Computed values

DFT-PBE run on Zn2Cd3S4Te (No. 119), neutral vacancy on the cadmium sublattice (next to 4 S), 30-atom cell, from the pure elements (remark: doubtful: it includes the strain energy of another functional's geometry) finished: formation energy = 3.2 eV
DFT-PBE run on ordered Pb2Si0.5Ge0.5(101) surface (No. 123), 4.1 Å film finished: E_surf = 0.4 J/m²
MACE-MPA-0 (machine-learned potential) run on GaAlB2N4 (P3m1), (11-20) surface, 5.7 Å film finished: E_surf = 0.0 J/m²
DFT-PBE run on Hf3NbO8 (No. 121), neutral vacancy on the oxygen sublattice (10-fold site), 24-atom cell (remark: doubtful) finished: electronic density of states near the Fermi level (within about 0.4 eV) = 0.302 states/eV per atom
PET-MAD-S 1.6 (machine-learned potential) run on Mo2S3Te (Cm), sheet, 1 layer (remark: doubtful: it includes the strain energy of another functional's geometry) finished: formation energy per atom = -0.8 eV/atom
HSE06@PBE run on ordered AlP0.8As0.2(100) surface (No. 82), 4.4 Å film finished: ionization energy = 5.5 eV
rSCAN run on D019 Zr3Al(0001) surface, 5.0 Å film finished: electronic density of states near the Fermi level (within about 0.2 eV) = 1.878 states/eV per atom
PBE+D3(BJ) run on InS (No. 160) finished: lattice parameter a = 3.880 angstrom, lattice parameter c = 24.09 angstrom
DFT-PBE run on ordered Mg0.5Cd0.5 (No. 156), neutral vacancy on the cadmium sublattice (site 1 of 3), 24-atom cell finished: mean outward displacement of first-shell atoms from the defect site = -0.033 angstrom, maximum host-atom displacement Δr_max = 0.083 angstrom
DFT-PBE run on Mg2BeCd2Te5(11-20) surface (No. 160), 9.0 Å film finished: E_surf = 0.2 J/m²
DFT (LDA) run on Co2NiSi6(10-10) surface (No. 164), 6.5 Å film finished: electronic density of states near the Fermi level (within about 0.2 eV) = 0.495 states/eV per atom
DFT-PBE run on theta-Al2O3, substitutional zirconium impurity at the aluminum site (4-fold site), 1 in 12 finished: M_tot per cell = 0.999 Bohr magnetons